Within HSE06 on r2SCAN geometries, an O atom (bonded to 3 Ga; 3.99 Å from the defect) at an O vacancy (charge 0; the missing O was bonded to 3 Ga and 1 Zn; nearest metals Ga at 1.6 Å, Ga at 1.8 Å, Ga at 2.1 Å, Zn at 2.7 Å and Ga at 3.5 Å) in amorphous oxide of Ga and Zn in the atomic ratio 5:1 (remark: such values missed their lab check; a learned potential made the glass) is found to have a C_Q (e²qQ/h) of ¹⁷O of 4.65 MHz.
Within r²SCAN, an O atom (bonded to 2 In and 2 Zn; 3.00 Å from the defect) at an O vacancy holding two H (charge +2; as one H on metal and a hydroxyl; the missing O was bonded to 3 In and 1 Zn; nearest metals Zn at 1.8 Å, In at 2.2 Å, In at 2.3 Å, In at 2.8 Å and In at 3.0 Å) in amorphous In-Zn oxide (In:Zn = 1:1) (remark: such values missed their lab check; a learned potential made the glass) is found to have a C_Q (e²qQ/h) of ¹⁷O of 1.46 MHz and a quadrupolar asymmetry of 0.05.
An O atom (bonded to 2 Ga and 2 Zn; 3.33 Å from the defect) at interstitial H (charge -1; as a hydroxyl; nearest metals Zn at 2.4 Å, Ga at 2.4 Å, Ga at 2.4 Å, Zn at 2.5 Å and Ga at 2.6 Å) in amorphous oxide of Ga and Zn in the atomic ratio 2:1 was studied in r²SCAN (remark: such values missed their lab check; a learned potential made the glass; metals trap two of the electrons; includes a lasting rearrangement of the glass), where its C_Q (e²qQ/h) of ¹⁷O equals 2.39 MHz and its quadrupolar asymmetry equals 0.21.
An O atom (neighbours Zn at 1.92 Å (which has 4 O), Zn at 1.93 Å (4 O), Zn at 1.97 Å (4 O), Zn at 1.97 Å (3 O); 2.5 Å from the defect) at an O vacancy with one H 2.4 Å away (charge -1; as H on metal; the missing O was bonded to 1 In and 3 Zn; the metals nearest to the vacant site are In at 1.7 Å, Zn at 1.8 Å, Zn at 2.0 Å, Zn at 2.3 Å and In at 3.3 Å) in amorphous oxide of In and Zn in the atomic ratio 1:3 was studied in LAK on r2SCAN geometries (remark: such values missed their lab check; a learned potential made the glass; it may ionize in a larger cell; metals trap two of the electrons, and in HSE06 such forms are almost never as stable as charge +1), where its C_Q (e²qQ/h) of ¹⁷O equals -1.19 MHz and its quadrupolar asymmetry equals 0.24.
Within r²SCAN, an O atom (bonded to 1 In and 3 Ga at 1.86 to 2.65 Å) in amorphous oxide of In and Ga in the atomic ratio 2:1 (non-defective cell, melt-quench realization 4) (remark: such values missed their lab check; a learned potential made the glass) is found to have a C_Q (e²qQ/h) of ¹⁷O of 5.10 MHz and a quadrupolar asymmetry of 0.14.
Within HSE06 on r2SCAN geometries, an O atom (bonded to 1 In and 2 Ga; to 2 In and 2 Ga without the defect; 2.80 Å from the defect) at an O vacancy with one H 2.9 Å away (charge -1; as H on metal; the missing O was bonded to 2 In and 2 Ga; the metals nearest to the vacant site are Zn at 0.9 Å, In at 2.2 Å, In at 2.4 Å, Ga at 2.6 Å and Zn at 3.4 Å) in amorphous In-Ga-Zn oxide (In:Ga:Zn = 2:3:1) (remark: such values missed their lab check; a learned potential made the glass; metals trap two of the electrons, and in HSE06 such forms are almost never as stable as charge +1) is found to have a C_Q (e²qQ/h) of ¹⁷O of -4.50 MHz.
An O atom (bonded to 2 In and 2 Zn; 3.03 Å from the defect) at interstitial H (charge -1; as a hydroxyl; nearest metals Zn at 2.4 Å, Ga at 2.6 Å, Zn at 2.6 Å, Ga at 2.7 Å and Zn at 2.8 Å) in amorphous indium gallium zinc oxide with an atomic ratio of In:Ga:Zn = 1:1:4 was studied in r²SCAN (remark: such values missed their lab check; a learned potential made the glass; the structure isn't a minimum in HSE06; it may ionize in a larger cell; metals trap two of the electrons, and in HSE06 such forms are almost never as stable as charge +1; includes a lasting rearrangement of the glass), where its C_Q (e²qQ/h) of ¹⁷O equals -2.29 MHz and its quadrupolar asymmetry equals 0.38.
Within LAK on r2SCAN geometries, an O atom (bonded to 3 In; 3.60 Å from the defect) at an O vacancy (charge 0; the missing O was bonded to 2 In, 1 Ga and 1 Zn; nearest metals In at 1.7 Å, In at 1.9 Å, Zn at 2.6 Å, Ga at 3.2 Å and Ga at 3.3 Å) in amorphous indium gallium zinc oxide with an atomic ratio of In:Ga:Zn = 5:1:3 (remark: such values missed their lab check; a learned potential made the glass) is found to have a C_Q (e²qQ/h) of ¹⁷O of 4.73 MHz.
Within HSE06 on r2SCAN geometries, an O atom (bonded to 1 Ga and 2 Zn; 2.68 Å from the defect) at interstitial H (charge -1; as a hydroxyl; nearest metals Zn at 2.4 Å, Zn at 2.5 Å, Ga at 2.6 Å, Zn at 2.7 Å and Ga at 3.2 Å) in amorphous oxide of Ga and Zn in the atomic ratio 1:2 (remark: such values missed their lab check; a learned potential made the glass; the structure isn't a minimum in HSE06; metals trap two of the electrons, and in HSE06 such forms are almost never as stable as charge +1; includes a lasting rearrangement of the glass) is found to have a C_Q (e²qQ/h) of ¹⁷O of 5.82 MHz.
Within r²SCAN, an O atom (bonded to 3 In at 2.03 to 2.12 Å) in amorphous indium gallium zinc oxide with an atomic ratio of In:Ga:Zn = 10:1:1 (non-defective cell, melt-quench realization 5) (remark: such values missed their lab check; a learned potential made the glass) is found to have a C_Q (e²qQ/h) of ¹⁷O of 4.57 MHz and a quadrupolar asymmetry of 0.05.
Within LAK on r2SCAN geometries, an O atom (bonded to 1 In and 2 Ga; 2.96 Å from the defect) at an O vacancy (charge 0; the missing O was bonded to 3 Ga; nearest metals Ga at 1.4 Å, Ga at 1.7 Å, Ga at 2.8 Å, Ga at 3.1 Å and Ga at 3.3 Å) in amorphous oxide of In and Ga in the atomic ratio 1:5 (remark: such values missed their lab check; a learned potential made the glass; includes a lasting rearrangement of the glass) is found to have a C_Q (e²qQ/h) of ¹⁷O of 6.27 MHz.
An O atom (neighbours Zn at 1.96 Å (which has 4 O), In at 2.09 Å (5 O), In at 2.11 Å (7 O); 2.72 Å from the defect) at interstitial H (charge -1; as H on metal; nearest metals In at 1.8 Å, In at 1.9 Å, Zn at 2.7 Å, Zn at 3.0 Å and In at 3.2 Å) in amorphous indium gallium zinc oxide with an atomic ratio of In:Ga:Zn = 2:1:1 was studied in HSE06 on r2SCAN geometries (remark: such values missed their lab check; a learned potential made the glass; usually not the lowest form at this charge), where its C_Q (e²qQ/h) of ¹⁷O equals 3.10 MHz and its quadrupolar asymmetry equals 0.43.
An O atom (bonded to 3 Ga; 3.50 Å from the defect) at interstitial H (charge -1; as a hydroxyl; nearest metals Ga at 2.5 Å, Ga at 2.6 Å, Zn at 2.6 Å, Zn at 2.9 Å and Zn at 3.4 Å) in amorphous oxide of Ga and Zn in the atomic ratio 1:1 was studied in LAK on r2SCAN geometries (remark: such values missed their lab check; a learned potential made the glass; metals trap two of the electrons; includes a lasting rearrangement of the glass), where its C_Q (e²qQ/h) of ¹⁷O equals 5.81 MHz.
Within LAK on r2SCAN geometries, an O atom (bonded to 1 Ga and 3 Zn; 2.44 Å from the defect) at an O vacancy (charge +2; the missing O was bonded to 5 Zn; nearest metals Zn at 2.3 Å, Zn at 2.3 Å, Zn at 2.4 Å, Zn at 2.6 Å and Zn at 2.7 Å) in amorphous oxide of Ga and Zn in the atomic ratio 1:5 (remark: such values missed their lab check; a learned potential made the glass; includes a lasting rearrangement of the glass) is found to have a C_Q (e²qQ/h) of ¹⁷O of -3.47 MHz.
Within HSE06 on r2SCAN geometries, an O atom (bonded to 2 In and 1 Ga; 3.33 Å from the defect) at an O vacancy holding two H (charge 0; as two H on metals; the missing O was bonded to 3 In; nearest metals In at 2.1 Å, In at 2.2 Å, In at 2.2 Å, In at 3.0 Å and In at 3.4 Å) in amorphous In-Ga-Zn oxide (In:Ga:Zn = 4:1:1) (remark: such values missed their lab check; a learned potential made the glass) is found to have a C_Q (e²qQ/h) of ¹⁷O of 6.19 MHz.
Within r²SCAN, an O atom (bonded to 3 Ga; 3.05 Å from the defect) at an O vacancy with one H 2.1 Å away (charge -1; as H on metal; the missing O was bonded to 3 Ga; the metals nearest to the vacant site are Ga at 1.4 Å, Ga at 1.6 Å, Ga at 2.2 Å, Ga at 3.2 Å and Ga at 3.6 Å) in amorphous Ga2O3 (remark: such values missed their lab check; a learned potential made the glass; metals trap two of the electrons) is found to have a C_Q (e²qQ/h) of ¹⁷O of 5.63 MHz and a quadrupolar asymmetry of 0.57.